Computed values

## Ag2P2Te5S in C2
PBE results
volume per atom: 29 Å³ per atom